compound  system  functional  remark  result
TiO₂ (amorphous)  reaction Ti-O + NH3 → Ti-NH2 + H-O of one molecule with one Ti-O bond, in the transition state of attack at Ti bonded to 5 O, leaving O bonded to 3 Ti at 105° and 114° to the reacting bond, a single 1.92 Å bond selected for low TS energy  r2SCAN+rVV10  a learned potential made the glass; other bonds change too; the attacked bond doesn't fully break  net charge on the attacked Ti by Bader partitioning 2.30 e; partial charge (Bader) on the leaving O -1.32 e; Bader charge of the nitrogen from the molecule -1.37 e; Bader charge on the transferred H atom 0.64 e
TiSi₂O₆ (amorphous)  reaction Ti-O + H2O → Ti-OH + H-O of one molecule with one Ti-O bond, at one 2.18 Å bond picked for a low transition state and for a low product, with the attacked Ti bonded to 6 O, and the leaving O to 3 Ti at angles of 92° and 98° to the bond, at the transition state  r2SCAN+rVV10  a learned potential made the glass; other bonds change too  net charge on the attacked Ti by Bader partitioning 2.33 e; partial charge (Bader) on the leaving O -1.17 e; Bader charge of the oxygen from the molecule -1.30 e; Bader charge on the transferred H atom 0.63 e